Simulation summary

Formula & System & Theory & Remark & Effective two-electron correlation energy (U_eff) [eV] \\
\hline
N on O's site in amorphous InGaZnO4 & at an O site originally bonded to Zn at 1.91 Å, In at 2.09 Å, In at 2.18 Å, In at 2.27 Å & DFT-HSE06 & a learned potential made the glass; not checked against measurements, and a related check on crystals missed; a single hole may be bound too weakly; one site in one model & 0.54 \\